First-principles data

- La2O2Se in P-3m1, uniaxial strain ∥ [0001]: -1%: DFT (PBEsol) hole effective mass (harmonic mean over directions) 0.992 m_0, strain-induced change in total energy 0.823 meV per atom, uniaxial stress (tension positive) -1.290 GPa
- ordered Mg0.5Zn0.5O in P4mm: DFT (PBEsol) computed E_gap 1.82 eV [measured: Mg0.5Zn0.5O (alloy): band gap = 4.5 eV (film)]
- Ge2Au2Te5 in P-3m1, uniaxial strain ∥ [1-100]: -0.8%: DFT-LDA (remark: doubtful) N(E) within ~0.2 eV of EF 0.396 states/eV per atom
- InAlO3 (indium aluminum oxide) in R3m: DFT (PBE) E_f -1.85 eV atom⁻¹
- SiGe in Pmna: DFT (PBE) lowest optical phonon frequency at Γ (imaginary shown as negative) 72.56 cm^-1
- Be3ZnO4 (beryllium zinc oxide) in Amm2, +1.2% shear, axes [001] and [010]: DFT (PBEsol) electron effective mass m* 0.47 m_0
- CdZn4S5 in R3m: PET-MAD-S 1.6 (machine-learned potential) (remark: without LO-TO splitting) top zone-centre optical mode 347 cm^-1
- brownmillerite Sr2In2O5 in Ima2, +1.6% uniaxial strain along [100]: DFT (PBE) strain-induced change in total energy 1.238 meV per atom, uniaxial stress (tension positive) 1.524 GPa